Compound & Case & Functional & Remark & Result \\
\hline
vacancy-compensated Mn-doped Pca2₁ Hf0.5Zr0.5O2, Mn on 3.12% of cation sites and vacancies on 1.56% of O sites & zero pressure, one Zr16Hf15MnO63 SQS & DFT (LDA) & - & mean static permittivity (at fixed strain) 22.9; static permittivity along the long axis a (at fixed strain) 20.1; static permittivity along b (at fixed strain) 24.6; static permittivity along the polar axis c (at fixed strain) 24.1 \\
t-phase ZrO2 (P42/nmc) with 6.25% Sc (cation-site basis) and 1.56% compensating O vacancies (O-site basis) & +2% biaxial strain relative to the polar phase's (111) plane, lowest-energy orientation for this phase, one Zr30Sc2O63 SQS cell & DFT (LDA) & the same calculation in r2SCAN+rVV10 missed its lab check; the tetragonal cell is distorted, and is tetragonal only on average & mean static permittivity (at fixed strain) 34.0; static permittivity normal to the film (at fixed strain, with its fourfold axis at about 55° to the film's normal) 27.8; lowest principal static permittivity (at fixed strain) 21.1; middle principal static permittivity (at fixed strain) 35.1; highest principal static permittivity (at fixed strain) 45.9 \\
tetragonal (P42/nmc) ZrO2 with Al on 12.5% of the cation sites and compensating vacancies on 3.12% of the O sites, with the dopants filling adjacent cation planes in turn, normal to the polar phase's b axis & stress-free, Zr28Al4O62 cell & hybrid DFT (HSE06) & the same calculation in r2SCAN+rVV10 missed its lab check & mean static permittivity (at fixed strain) 37.0; lowest principal static permittivity (at fixed strain) 22.9; middle principal static permittivity (at fixed strain) 39.1; highest principal static permittivity (at fixed strain) 49.2 \\
P21/c ZrO2 with 3.12% of the cations replaced by Sr, charge-balanced by O vacancies at 1.56% site concentration & 0% biaxial strain relative to the polar phase's (001) plane, lowest-energy orientation for this phase, one Zr31SrO63 SQS cell & r2SCAN+rVV10 & not checked against measurements & mean static permittivity (at fixed strain) 19.9; static permittivity normal to the film (at fixed strain, with its long axis along the film's normal and its twofold axis in the film's plane) 16.7; mean optical permittivity 4.85; lowest principal static permittivity (at fixed strain) 16.4; middle principal static permittivity (at fixed strain) 21.3; highest principal static permittivity (at fixed strain) 21.9 \\
P21/c-HfO2 & epitaxial constraint: polar phase (011), biaxial strain -3%, orientation chosen by lowest energy for this phase & DFT (PBEsol) & not checked against measurements & mean static permittivity (at fixed strain) 19.4; static permittivity normal to the film (at fixed strain, with its long axis at about 45° to the film's normal, its twofold axis in the film's plane and the normal within its acute angle) 17.6; mean optical permittivity 4.93; lowest principal static permittivity (at fixed strain) 15.5; middle principal static permittivity (at fixed strain) 19.1; highest principal static permittivity (at fixed strain) 23.5 \\
rutile-structured TiO2 with 2 aluminum substituted for titanium and 1 missing oxygen atom per 8 formula units & lowest-energy configuration found, (101) film epitaxially strained to RuO2, space group P1, ideal rutile axes, single domain at 0 K and constant strain & r2SCAN+rVV10 with PBEsol's Born charges and ε∞ & this method missed its lab check; undoped rutile TiO2 comes out much too soft & mean static permittivity 42.6; static permittivity normal to the film 59.3; static permittivity along a 31.1; static permittivity along b 29.6; static permittivity along c 67.0 \\
tetragonal P42/nmc phase of Hf0.5Zr0.5O2 with Al (6.25% of cation sites) and Ga (6.25% of cation sites), charge-balanced by vacancies on 3.12% of the O sublattice & zero pressure, one Hf14Zr14Al2Ga2O62 SQS & DFT (LDA) & the same calculation in r2SCAN+rVV10 missed its lab check; the tetragonal cell is distorted, and is tetragonal only on average & mean static permittivity (at fixed strain) 30.8; lowest principal static permittivity (at fixed strain) 19.9; middle principal static permittivity (at fixed strain) 27.8; highest principal static permittivity (at fixed strain) 44.6 \\
tetragonal (P42/nmc) Hf0.5Zr0.5O2 with Ga on 6.25% of the cation sites and Ta on 6.25% of the cation sites & stress-free, one quasi-random Hf14Zr14Ga2Ta2O64 cell & DFT (r2SCAN) & the same calculation in r2SCAN+rVV10 missed its lab check; the tetragonal cell is distorted, and is tetragonal only on average; the cell is held, and may deform if free; functionals disagree widely & mean static permittivity (at fixed strain) 26.0; lowest principal static permittivity (at fixed strain) 16.7; middle principal static permittivity (at fixed strain) 29.9; highest principal static permittivity (at fixed strain) 31.5 \\
tetragonal P42/nmc phase of HfO2 with Gd (12.5% of cation sites) and Ti (6.25% of cation sites), charge-balanced by vacancies on 3.12% of the O sublattice & zero pressure, one Hf26Gd4Ti2O62 SQS & hybrid DFT (HSE06) & the same calculation in r2SCAN+rVV10 missed its lab check; the tetragonal cell is distorted, and is tetragonal only on average; nearer to cubic than to tetragonal & mean static permittivity (at fixed strain) 23.2; lowest principal static permittivity (at fixed strain) 20.0; middle principal static permittivity (at fixed strain) 24.6; highest principal static permittivity (at fixed strain) 25.1 \\
P21/c-ZrO2 & epitaxial constraint: polar phase (011), biaxial strain -2%, orientation chosen by lowest energy for this phase & DFT (r2SCAN) & not checked against measurements & mean static permittivity (at fixed strain) 22.3; static permittivity normal to the film (at fixed strain, with its long axis at about 45° to the film's normal, its twofold axis in the film's plane and the normal within its acute angle) 20.0; mean optical permittivity 4.84; lowest principal static permittivity (at fixed strain) 17.2; middle principal static permittivity (at fixed strain) 23.1; highest principal static permittivity (at fixed strain) 26.6 \\
t-phase Hf0.5Zr0.5O2 (P42/nmc) with 6.25% La (cation-site basis) and 1.56% compensating O vacancies (O-site basis) & zero pressure, one Hf15Zr15La2O63 SQS & DFT (PBEsol) & the same calculation in r2SCAN+rVV10 missed its lab check; the tetragonal cell is distorted, and is tetragonal only on average & mean static permittivity (at fixed strain) 52.3; lowest principal static permittivity (at fixed strain) 23.1; middle principal static permittivity (at fixed strain) 45.7; highest principal static permittivity (at fixed strain) 88.3 \\
Ba-doped SrTiO3 perovskite (1 Ba replacing Sr per 4 f.u.) & (110) film at +2% biaxial strain, space group Pm, pseudocubic axes a ≤ b, single domain at 0 K and fixed strain & DFT (PBEsol) & the same calculation in r2SCAN+rVV10 missed its lab check; for one orientation of the dopants; the cell is polar, so this may be a frozen ferroelectric's response; omits the quantum motion that keeps real SrTiO3 non-polar & mean static permittivity 87.7; static permittivity normal to the film 99.2; static permittivity along a 102; static permittivity along b 102; static permittivity along c 59.3 \\
polar orthorhombic (Pca21) ZrO2 with Bi on 12.5% of the cation sites and compensating vacancies on 3.12% of the O sites & stress-free, one quasi-random Zr28Bi4O62 cell & hybrid DFT (HSE06) & - & mean static permittivity (at fixed strain) 28.4; static permittivity along the long axis a (at fixed strain) 23.6; static permittivity along b (at fixed strain) 29.1; static permittivity along the polar axis c (at fixed strain) 32.6 \\
tetragonal P42/nmc ZrO2 with Si and Ce substituting 6.25% and 6.25% of the cations, respectively & zero pressure, one Zr28Si2Ce2O64 SQS & DFT (LDA) & the same calculation in r2SCAN+rVV10 missed its lab check; the cell is held, and may deform if free & mean static permittivity (at fixed strain) 31.4; lowest principal static permittivity (at fixed strain) 30.2; middle principal static permittivity (at fixed strain) 30.4; highest principal static permittivity (at fixed strain) 33.7 \\
polar o-phase of Hf0.5Zr0.5O2 (Pca2₁) & (111) film, +2% epitaxial strain, one Hf16Zr16O64 SQS supercell & r2SCAN+rVV10 & not checked against measurements & mean static permittivity (at fixed strain) 25.3; static permittivity normal to the film (at fixed strain) 23.8; mean optical permittivity 4.89; static permittivity along the long axis a (at fixed strain) 21.2; static permittivity along b (at fixed strain) 27.6; static permittivity along the polar axis c (at fixed strain) 27.1 \\
gallium and scandium co-doped monoclinic ZrO2 (P21/c) on 6.25% and 6.25% of cation sites respectively, with 3.12% of O sites vacant for charge compensation & zero pressure, one Zr28Ga2Sc2O62 SQS & DFT (LDA) & - & mean static permittivity (at fixed strain) 19.2; lowest principal static permittivity (at fixed strain) 16.5; middle principal static permittivity (at fixed strain) 19.9; highest principal static permittivity (at fixed strain) 21.3 \\